Q: What does vdW-DF2 give for the (001) surface of karrooite (MgTi2O5) (Cmcm) (5.1 Å film) (remark: doubtful: it includes the strain energy of another functional's geometry)?
A: The E_surf is 1.21 J/m2.

Q: What does DFT (PBEsol) give for the (110) surface of Ag-Cu-Al compound AgCuAl2 (P4mm) (9.9 Å slab)?
A: The E_surf is 1.23 J/m2.

Q: What does PBE+D3(BJ) give for Ga2PAs (100) (Pmn2_1) (4.0 Å slab) (remark: doubtful: it includes the strain energy of another functional's geometry)?
A: The E_surf is 0.73 J/m2.

Q: What does PET-OMat-S (machine-learned potential) give for Hg2SeTe (11-20) (P3m1) (8.9 Å slab)?
A: The E_surf is 0.06 J/m2.

Q: What does rigid-ion Morse (force field) give for B1 ZnO (110) (12.1 Å slab)?
A: The E_surf is 1.94 J/m2.

Q: What does EAM (force field) give for the (001) surface of Fe-Ni compound Fe4Ni (I4/mmm) (14.2 Å slab)?
A: The E_surf is 1.73 J/m2.

Task: estimate the SevenNet-0 (machine-learned potential) result for the (111) surface of L12 LaTl3 (Pm-3m) (8.3 Å film).
Answer: E_surf 0.39 J/m2

Q: What does WC give for the (010) surface of titanium vanadium cobalt silicide (TiVCo2Si2) (P2_1/m) (7.3 Å slab) (remark: doubtful: it includes the strain energy of another functional's geometry)?
A: The E_surf is 3.18 J/m2.